Simulation summary

formula & case & functional & remark & result \\
\hline
gaseous Ru(acac)2(CO)⁺ & doublet, cation of: bis(acetylacetonato)(carbonyl)ruthenium & ωB97X-D3(BJ) & - & ZPE 6.460 eV \\
gaseous Mg(OtBu) & name: (tert-butoxo)magnesium & ωB97M-V//ωB97X-D3(BJ) & not checked against measurements & adiabatic electron affinity E_ea 1.32 eV \\
interstitial H in amorphous In-Ga-Zn oxide (In:Ga:Zn = 3:2:1) & - & DFT-HSE06 & a learned potential made the glass; not checked against measurements; only 14 of 32 sites gave a value; in r2SCAN it would probably ionise first at some sites; a larger cell would probably lower r2SCAN's barrier at some sites & standard deviation over sites of the lowest single-hop barrier, charge -1, from H on metal to a hydroxyl 0.28 eV \\
layered hexagonal (held flat) GaN with Lu on 16.7% of the cation sites & clamped to the wurtzite phase's (0001) plane at +1% biaxial strain, one quasi-random Ga40Lu8N48 cell & r2SCAN+rVV10 & - & unit-cell volume per cation site 23.25 Å^3; c/a ratio 1.497; mean of the two in-plane normal stresses (positive in tension) -13.2 GPa \\
gas-phase reaction Zr(NMe2)3(acac) → Zr(NMe2)3 + acac & acac: acetylacetonato & a collision-limit estimate on PBE0-D3(BJ) & not checked against measurements & upper limit of log10 k∞ (k∞ in s⁻¹) at 200 °C -32.8; upper limit of log10 k∞ (k∞ in s⁻¹) at 300 °C -23.5; upper limit of log10 k∞ (k∞ in s⁻¹) at 400 °C -16.9 \\
clean CoSi2(111) with the surface stacking sequence Si/Co/Si & F atom (bonded to Si of the surface) of reacted BF3 (split into BF2 (on Co) and F (on Si)), at a coverage of 0.91/nm² & r2SCAN ΔSCF on r2SCAN+rVV10 geometries & its lab check passed, but had no case like this; other products may be lower & F 1s core-electron binding energy (CEBE) from E_F on a scale anchored to one measured line 684.51 eV \\
bond scission in adsorbed C2H6 to give 2 CH3* on the Al/Ni-terminated surface of NiAl(110) & - & rev-vdW-DF2 & this method missed its lab check; the surface itself rearranges & E_TS − E_IS, with the adsorbed reactant as initial state 2.85 eV; transition-state energy referenced to the vapor-phase reactant 2.66 eV \\
amorphous indium gallium zinc oxide with an atomic ratio of In:Ga:Zn = 1:2:1 & O atom (of those within 4 Å) whose 1s level changes most at an O vacancy holding one H (charge +1) & HSE06 ΔSCF on r2SCAN geometries & not checked against measurements; a learned potential made the glass; some sites include a lasting rearrangement of the glass & O 1s ΔBE spread (1σ over 12 sites) 0.36 eV \\
clean TiN(100) & reaction [C4H9S]* + Mo(MeCp)(CO)2(NO) → [C4H9S]Mo(MeCp)(CO)(NO)* + CO (Mo(MeCp)(CO)2(NO) = dicarbonyl(methylcyclopentadienyl)(nitrosyl)molybdenum) at a full inhibitor layer of butanethiol (bound by BuSH → C4H9S* + ½ H2; 5.6 per nm²), 1.78 nm² surface unit cell, gas-phase pressure of 10 Pa & transition-state theory on rev-vdW-DF2//r2SCAN+rVV10 & not checked against measurements; from a constrained structure, not a true saddle; the reference layer relaxed to a lower form; with estimated vibrations & log10 γ (γ = reaction probability per collision) at 250 °C -49.0 \\
anion dissociation (AlFCl2⁻ → AlFCl + Cl⁻, gas phase) & - & ωB97M-V//ωB97X-D3(BJ) & not checked against measurements & dissociation energy at 0 K 2.56 eV \\
amorphous In-Ga oxide (In:Ga = 1:2) & O atom (neighbours Ga at 1.86 Å (which has 3 O), Ga at 1.89 Å (4 O), In at 2.20 Å (6 O); 3.07 Å from the defect) at an O vacancy (charge +1; the missing O was bonded to 4 Ga; nearest metals Ga at 1.9 Å, Ga at 2.3 Å, Ga at 2.3 Å, Ga at 2.4 Å and Ga at 3.2 Å) & LAK on r2SCAN geometries & not checked against measurements; a learned potential made the glass; this form is never the stable one in HSE06 & oxygen-17 isotropic hyperfine coupling (HFC) -34.4 MHz; ¹⁷O hyperfine coupling A_xx (smallest-magnitude principal value) -22.0 MHz; ¹⁷O hyperfine principal value (intermediate in magnitude) -22.4 MHz; principal ¹⁷O hyperfine coupling constant of largest magnitude -58.7 MHz \\
thermal ALD of TaN on N-terminated ε-TaN(10-11) from TaF5, then NH3, then H2 & doses: 10 Pa for 2 s then 100 Pa for 10 s then 100 Pa for 10 s, with 5 s purges & a mean-field microkinetic model on RPBE//rev-vdW-DF2 (worse than guessing on published processes) & this model missed its lab check; the model lacks some of a nitride's states, so a lack of growth may be false; self-limited growth; the amount may depend on the film's assumed reach & net per-cycle N growth at 400 °C 0.21 atoms/nm²; net per-cycle Ta growth at 400 °C 0.21 atoms/nm² \\
the reactant complex of the gas-phase protolysis Ga(CH3)3 + CH3OH → Ga(CH3O)(CH3)2 + CH4 & singlet & ωB97X-D3(BJ) & - & H–C distance (bond formed in the reaction) 3.03 angstrom; Mayer bond order of the H–C bond formed in the reaction 0.00 \\
H_O (one H on an O site) in amorphous In-Ga-Zn oxide with In:Ga:Zn = 5:1:3 & mean value over the sites & DD-PBE0 & a learned potential made the glass; not checked against measurements; leaves out sites that trap nothing, so probably too deep for the whole film; some of its traps are shallow in r2SCAN, and may ionise in a larger cell & (+/−) level's depth below the conduction band minimum -0.66 eV; E_C − ε(+1/-1) after any downhill hop in each charge state -0.92 eV \\
the aqueous cleavage of the Ge-O bond of Ge(OH)2F-OSiH3 (a cluster model of SiGe's oxide) by acid hydrolysis with H3O⁺ & 3 further explicit waters, etchant at 1 mol/L, associative path & LC-ωPBE-D3(BJ)/SMD//B3LYP-D4 & this method missed its lab check; probably too high, as the hydronium must stay beside the bond & Gibbs free energy change from the separated reactants to the product complex at 25 °C 48.6 kJ mol⁻¹ \\
clean C54-TiSi2(001) surface & tetrakis(dimethylamido)hafnium adsorbed on a full inhibitor layer of bis(dimethylamino)dimethylsilane (bound by SiMe2(NMe2)2 → SiC4H12N* + C2H6N*; 1.3 per nm²), less one molecule per cell,, 1.57 nm² surface unit cell, gas-phase pressure of 10 Pa & transition-state theory on rev-vdW-DF2//r2SCAN+rVV10 & not checked against measurements; the slab has a lower form; with estimated vibrations & log10 of the fractional coverage of physisorbed or chemisorbed intact molecules in equilibrium with the gas at 250 °C, not counting reactions 0.0 \\
bare W(110) slab & bis(tert-butylimido)bis(dimethylamido)molybdenum adsorbed on a full inhibitor layer of ethanol (bound by EtOH → C2H5O* + ½ H2; 6.7 per nm²), surface cell area 1.48 nm² & optB88-vdW//r2SCAN+rVV10 & not checked against measurements & adsorption energy for molecular (undissociated) adsorption, negative if favorable -1.07 eV \\
amorphous InGaZnO4 & Zn atom (bonded to 5 O; 3.95 Å from the defect) at an O vacancy holding one H (charge -1; as H on metal; the missing O was bonded to 1 In, 1 Ga and 2 Zn; nearest metals Ga at 1.7 Å, Zn at 2.0 Å, Zn at 2.4 Å, In at 3.1 Å and Ga at 3.2 Å) & HSE06 on r2SCAN geometries & such values missed their lab check; a learned potential made the glass; it may ionize in a larger cell; metals trap two of the electrons, and in HSE06 such forms are almost never as stable as charge +1 & nuclear quadrupole coupling constant C_Q of ⁶⁷Zn 15.8 MHz \\
zinc-blende indium(III) arsenide & S atom occupying an As lattice site, defects of charge +1, ignoring scattering from mobile carriers & r2SCAN + T-matrix and Boltzmann transport & this method missed its lab check on dopants that give free carriers; the defect's scattering is probably a little low; the host's gap nearly or wholly closes in this functional & lattice contribution to the thermal conductivity at 300 K with 1 × 10¹⁷ defects per cm³ 24.2 W/m-K; κ_L at 300 K with 1 × 10¹⁸ defects/cm³ 24.1 W/m-K; κ_L at 300 K with 1 × 10¹⁹ defects/cm³ 23.6 W/m-K; κ_latt(300 K) at a defect concentration of 1×10²⁰ cm⁻³ 20.4 W/m-K; lattice thermal conductivity at 300 K for a defect concentration of 1 × 10²¹ cm⁻³ 12.1 W/m-K \\
bare Cu(111) slab & reaction HfCp(NMe2)3 → Hf(C5H5)(NMe2)2* + NMe2* (HfCp(NMe2)3 = (cyclopentadienyl)tris(dimethylamido)hafnium) at a full inhibitor layer of diethyl sulfide (bound by Et2S → C4H9S* + ½ H2; 2.7 per nm²), surface cell area 1.48 nm² & optB88-vdW//r2SCAN+rVV10 & not checked against measurements; the inhibitors move aside, over an unknown barrier & ΔE_TS (vs. separated reactants) 1.71 eV; activation barrier relative to the adsorbed state 2.66 eV; shift of the transition-state energy by the inhibitor, inhibited less uninhibited surface, each at its best site 2.11 eV; reaction energy from the separated reactants to the adsorbed products 1.51 eV \\
gaseous SnCl3(NEt2) & name: trichloro(diethylamido)tin & ωB97M-V//ωB97X-D3(BJ) & - & anion energy change on optimisation from the neutral molecule's geometry -1.43 eV \\
diamond cubic silicon & Se at a substitutional site, overall spin moment 1 μB when the defect charge is +1, 0 μB when it is 0 & DFT-r2SCAN & such barriers missed their lab check, and real ones can be far lower & E_b (Marcus), electron capture, q = +1 0.52 eV \\
freestanding (110)-oriented tetragonal ZrO2 (P42/nmc) thin film with a thickness of 6 cation layers & Miller indices refer to a 3.6 × 3.6 × 5.2 Å cell, 2 O per 26 Å² cell on each surface replaced by 2 F each & one-shot HSE06 on r2SCAN+rVV10 orbitals and geometries & not checked against measurements; it may have no barrier to the lower form; only metastable; the k-mesh can miss a band edge & bulk-based electron affinity of the surface with the higher vacuum level 3.23 eV; depth of the bulk conduction band minimum below vacuum on the lower-vacuum-level side 3.11 eV \\
amorphous indium gallium zinc oxide with an atomic ratio of In:Ga:Zn = 4:2:3 & Zn atom (bonded to 4 O; to 5 O without the defect; 3.52 Å from the defect) at interstitial H (charge +1; as a hydroxyl; nearest metals In at 2.6 Å, In at 2.7 Å, Zn at 2.9 Å, In at 3.2 Å and In at 3.3 Å) & DFT-r2SCAN & not checked against measurements; a learned potential made the glass; without the cell's charged background, about 0.2 eV higher per unit of positive charge; with the core hole its sign may differ & initial-state Zn 1s binding energy relative to the average for zinc in the defect-free film -0.06 eV; initial-state ΔBE(Zn 1s) vs. the same atom without the defect 0.15 eV \\
SrF2 (111) & ligand transfer F* + Si(CH3)4 → CH3* + SiF(CH3)3, which hands CH3 to a top Sr atom (originally bonded to 7 F), 1.29 nm² supercell & r2SCAN+rVV10 & - & Bader charge of the reacting Sr at the TS 1.68 e; Bader charge of the reacting F at the TS -0.92 e; Bader charge of the reacting Si at the TS 3.01 e; Bader charge of the reacting C at the TS -0.48 e \\
an isolated pair of neutral Sc and Se atoms & lowest electronic state found, classical scattering by the repulsive part of the potential, by centre-of-mass energy & scalar-relativistic CCSD(T) & not checked against measurements; less sure, as one determinant describes the pair poorly & σ_MT(E = 100 eV) 4.00 Å²; σ_MT(E = 300 eV) 2.38 Å²; σ_MT(E = 1000 eV) 1.17 Å²; σ_MT(E = 3000 eV) 0.578 Å² \\
HN(CH3)2 adsorbed on Si-terminated MnP-type RhSi(011) (axes b < a < c) & - & rev-vdW-DF2 & this method missed its lab check on binding energies & ΔG of adsorption at 200 °C and a pressure of 10 Pa, harmonic adsorbate model -0.29 eV; ΔG of adsorption at 300 °C and a pressure of 10 Pa, harmonic adsorbate model -0.04 eV; ΔG of adsorption at 400 °C and a pressure of 10 Pa, harmonic adsorbate model 0.21 eV \\
interstitial H2O (molecular or as 2 OH) in a-In-Ga-Zn-O with In:Ga:Zn = 3:1:2 & Fermi level at the conduction band minimum, against water vapour & DFT-r2SCAN & a learned potential made the glass; not checked against measurements, and a related check on crystals missed; without dispersion & standard deviation over sites beside voids of the formation energy (charge 0, as two hydroxyls) 0.43 eV; standard deviation over sites beside voids of the formation energy (charge 0, as a whole molecule) 0.22 eV \\
gaseous RhCl(PF3)2 & 10 Pa in 100 Pa of N2 & CCSD(T)//PBE0-D3(BJ) & not checked against measurements & log10 of the equilibrium fraction of formula units present as monomers at 100 °C -9.8; log10 of the equilibrium fraction of formula units present as monomers at 200 °C -6.2; log10 of the equilibrium fraction of formula units present as monomers at 300 °C -3.9; log10 of the equilibrium fraction of formula units present as monomers at 400 °C -2.3 \\
Ir(acac)2 adsorbed on Si-terminated IrSi(011) (axes b < a < c) & acac: acetylacetonate & rev-vdW-DF2 & - & net Bader charge of the adsorbate -1.82 e; adsorption-induced work function change at a coverage of one adsorbate per 1.57 nm² -1.10 eV; highest unscaled harmonic adsorbate frequency ω_max 3108 cm-1 \\
Hf-substituted rutile TiO2 (6 Hf_Ti per 8-f.u. cell) & one SQS realization, zero-stress geometry, s.g. Cm, axes in the parent rutile setting with a ≤ b & PBEsol on r2SCAN+rVV10 geometries & not checked against measurements & mean Ti Born charge Z* parallel to a 5.54 e; average Ti Born charge Z* parallel to b 5.54 e; mean Ti Born charge Z* parallel to the c axis 6.35 e; mean Hf Born charge Z* parallel to a 5.45 e; average Hf Born charge Z* parallel to b 5.45 e; mean Hf Born charge Z* parallel to the c axis 6.55 e \\
the gas-phase reaction Zn(C2H5)(acac) → ZnH(acac) + C2H4 & acac: acetylacetonate & PBE0-D3(BJ) & the same calculation in ωB97M-V missed its lab check on main-group barriers & one-step enthalpy of activation, 298 K 195.1 kJ mol⁻¹; entropy change on activation at 298 K and 1 bar, one step -19 J/(mol K) \\